DFT results

PBEsol predicts that monoclinic C₂Ge₈SiSn (No. 8) (-1.6% biaxial strain in the (010) plane) has a D(E) averaged from about 0.4 eV below to about 0.4 eV above E_F of 0.103 states/eV per atom, an elastic strain energy of 6.186 meV atom⁻¹ and a direction-averaged in-plane stress σ_ip (positive for tension) of -3.156 GPa.